Computed values

tetragonal Co4Be3B (space group P4/mmm), (101)-oriented surface by GGA-PBEsol → workfunction 4.59 eV